Computed values

Compound & Case & Functional & Remark & E$_a$ (from the adsorbed state) [eV] & E(TS) − E(separated reactants) [eV] & Reverse barrier [eV] & Largest energy rise from any state to a later one on the reaction profile (overall barrier) [eV] \\
\hline
SiO$_2$(101) (α-cristobalite, 4.9 F/nm²) & etch step (*O)2SiF2 + CF3(g) → (*O)SiF2• + *OCF3 (CF3• breaking the Si-O back bond, from the O side; once the site has reacted with 1 HF), A$_{cell}$ = 1.63 nm² & r2SCAN+rVV10 & this method missed its lab check on barriers; a lower path may exist; other bonds change too; semilocal DFT tends to lower or remove radicals' barriers & 2.70 & 2.46 & 2.62 & 2.70 \\